First-principles data

Q: What does DFT-r2SCAN give for FrK(ClO4)2 (R-3m)?
A: The r²SCAN bandgap excluding SOC is 6.50 eV.

Task: estimate the DFT-r2SCAN result for RbTlHgBr4 (P21/m).
Answer: r²SCAN bandgap excluding SOC 2.91 eV